First-principles data

r²SCAN run on Ir4Ta11 in #136 finished: modulus of elasticity in shear = 118 GPa, Young's modulus = 308 GPa